formula; space group; method; remark; result
W4LuNa5O16; I4_1/a, tetragonal; r2SCAN; -; "band gap pressure coefficient -7.4 meV/GPa; calculated hydrostatic deformation potential of the gap (dE_g/dlnV) 0.43 eV; calculated a_V (lowest direct gap) 0.43 eV; B 57.5 GPa"
LaNi4Zn8; I4/mmm; r2SCAN; -; "per-atom electron population of the occupied La(5d) states 3.0; E_F-referenced center of mass of the occupied La 5d partial DOS -2.67 eV; per-atom electron population of the occupied La(4f) states 0.2; E_F-referenced center of mass of the occupied La 4f partial DOS -2.03 eV; per-atom electron population of the occupied Ni(3d) states 9.0; E_F-referenced center of mass of the occupied Ni 3d partial DOS -1.76 eV"
Mn2NiAg2S6; C2/m, monoclinic; r2SCAN; -; "electron m* at 2° relative to the a axis 0.91 m_0; m_e* along b 1.4 m_0; electron effective mass along a direction 2° from the reciprocal axis c* 6.3 m_0"
SnBa3Ge2O8; P-3m1, trigonal; r²SCAN shifted to the HSE06 gap; -; "n_⊥c (λ = 589 nm) 2.05; real part of the refractive index for E ∥ c at 589 nm 2.11"
Ru5Ti2B4; Pbam, orthorhombic; r2SCAN; -; E_f -0.6 eV/atom
BaSrCdSb2; Cmc21; r²SCAN+rVV10; -; "average net Bader charge per Ba atom 1.33 e; average net Bader charge per Sr atom 1.38 e; average net Bader charge per Cd atom 0.12 e; average net Bader charge per Sb atom -1.41 e"
C10H8AuCl2N3O3; C2/c, monoclinic; r²SCAN+rVV10; -; "average net Bader charge per Au atom 1.00 e; average net Bader charge per C atom 0.20 e; average net Bader charge per O atom -0.58 e; average net Bader charge per N atom -0.54 e; average net Bader charge per H atom 0.15 e; average net Bader charge per Cl atom -0.41 e"
TiBa4As4; P4_2/nmc, tetragonal; r²SCAN+rVV10; -; "energy above hull (E_hull) 23 meV per atom; atomization energy per atom 4.23 eV/atom; D_calc 4.89 g/cc"
Al8Mn5; I-43m, cubic; r2SCAN; -; "average net Bader charge per Mn atom -0.57 e; average net Bader charge per Al atom 0.36 e"
Ni2Y2SiC; Immm, orthorhombic; r2SCAN; -; "per-atom electron population of the occupied Y(4d) states 2.0; E_F-referenced center of mass of the occupied Y 4d partial DOS -2.65 eV; per-atom electron population of the occupied Ni(3d) states 8.8; E_F-referenced center of mass of the occupied Ni 3d partial DOS -2.68 eV; per-atom electron population of the occupied Si(3p) states 3.2; E_F-referenced center of mass of the occupied Si 3p partial DOS -3.37 eV"
Nb4P2S21; C2, monoclinic; r²SCAN+SOC; -; "valence-band spin-splitting energy 0.00 meV; conduction-band spin splitting 0.00 meV"
AlAg2La8; C2/m, monoclinic; r2SCAN; metallic, and in good metals electrons carry most of the heat; "B/G ratio 2.31; longitudinal wave velocity 3.06 km s⁻¹; v_t 1.60 km s⁻¹; Debye velocity 1.79 km s⁻¹; Debye temp. 168 K; minimum lattice thermal conductivity κ_min 0.34 W m-1 K-1"
Ga6Mn5; C2/m, monoclinic; r2SCAN; -; "elastic tensor component C44 61.9 GPa; elastic tensor component C55 35.9 GPa; elastic tensor component C66 58.6 GPa; elastic tensor component C15 5.9 GPa; elastic tensor component C25 12.5 GPa; elastic tensor component C35 -32.8 GPa"
NiRh2Te4; C2/m; r2SCAN; -; "elastic tensor component C44 49.0 GPa; elastic tensor component C55 41.7 GPa; elastic tensor component C66 29.1 GPa; elastic tensor component C15 -16.0 GPa; elastic tensor component C25 4.8 GPa; elastic tensor component C35 -2.4 GPa"
MoRb2F6; P-3m1, trigonal; r²SCAN+U; -; electron effective mass 14.00 m_0
PdPt2Zn; P4/mmm; r2SCAN; -; "per-atom electron population of the occupied Pd(4d) states 9.3; E_F-referenced center of mass of the occupied Pd 4d partial DOS -2.52 eV; per-atom electron population of the occupied Pt(5d) states 9.2; E_F-referenced center of mass of the occupied Pt 5d partial DOS -2.99 eV; per-atom electron population of the occupied Zn(3d) states 10; E_F-referenced center of mass of the occupied Zn 3d partial DOS -7.17 eV"